compound & symmetry & theory & result \\
\hline
CaY2S3O & Cm, no. 8 & vdW-DF2 & ΔH_f -2.72 eV per atom \\
Cs2SrMnI2Br4 & I4/mmm, no. 139 & HSE06 & ω_max(Γ) of the simulation cell 158.3 cm^-1; maximum spin magnetic moment on a single atom 4.664 μ_B \\